At the HISS level, Si on Hf's site near the interface of amorphous HfO2 on amorphous SiO2 (0.3 Å into the amorphous HfO2 from interface 2, at a site bonded to 7 O) (remark: one site in one model; involves a charge at which the stack's own anions bond to each other; not converged with the cell's size; the same calculation in HSE06 missed its lab check) shows a U_eff (q = +1) of -1.14 eV.
At the HISS level, In interstitial near the amorphous HfO2/amorphous In3GaZn2O8 interface (0.5 Å into amorphous HfO2 from interface 1, bonded to 5 O at charge +3 and to 5 O + 1 Zn at charge +1) (remark: one site in one model; includes a wider rearrangement of the stack; the defect moves or rebonds away from this site; not converged with the cell's size; the same calculation in HSE06 missed its lab check) shows a U_eff (q = +2) of -1.97 eV.
According to TASK, a Si vacancy near the SiO2/relaxed Si0.5Ge0.5(001) interface (depth in Si0.5Ge0.5 = 8.9 Å relative to interface 2, first-shell neighbours 2×Ge, 2×Si) (remark: one site in one model; not converged with the cell's size; the same calculation in HSE06 missed its lab check) has a U_eff (q = 0) of 0.41 eV and a U_eff (q = -1) of 0.15 eV.
According to HSE06, nitrogen vacancy near the interface of (0001)-oriented GaN with Al2SiO5 (6.1-Å depth in GaN relative to interface 2, (000-1) (N-polar) GaN face adjoining Al2SiO5, bonded to 4 Ga atoms) (remark: one site in one model; this method missed its lab check) has a U_eff (q = +1) of 2.63 eV and a U_eff (q = 0) of -0.18 eV.
At the TASK level, C interstitial near the 4H-SiC(11-20)/nitrided SiO2 interface (0.1 Å into amorphous SiO2 from interface 2, bonded to 1 H + 1 N + 1 Si at charge +2 and to 1 O + 2 Si at charge -2) (remark: one site in one model; includes a wider rearrangement of the stack; its rebonding leaves an atom further out short of a bond; the defect moves or rebonds away from this site; the same calculation in HSE06 missed its lab check) shows a U_eff (q = 0) of 3.62 eV.
According to TASK, In interstitial near the amorphous Al2O3/amorphous InGa3Zn2O8 interface (5.7 Å into the amorphous InGa3Zn2O8 from interface 2, bonded to 6 O at charge +3, bonded to 1 In + 3 O at charge +1) (remark: one site in one model; not converged with the cell's size; the same calculation in HSE06 missed its lab check) has a U_eff (q = +2) of -0.70 eV.
At the HISS level, an O vacancy near the interface of amorphous Al2O3 on amorphous SiO2 (4.7 Å into the amorphous SiO2 from interface 1, at a site bonded to 2 Si) (remark: one site in one model; the carrier is trapped on other atoms nearby; its rebonding leaves an atom further out short of a bond; the same calculation in HSE06 missed its lab check) shows a U_eff (q = +1) of -1.95 eV.
At the TASK level, interstitial H near the interfaces of the HfO2/SiO2/Si(110) structure (1.2 Å into the Si from interface 1, the upper (110) face of Si against SiO2, bonded to 1 O at charge +1, bonded to 1 Si at charge -1) (remark: one site in one model; its depth differs with its charge; the same calculation in HSE06 missed its lab check) shows a U_eff (q = 0) of -0.14 eV.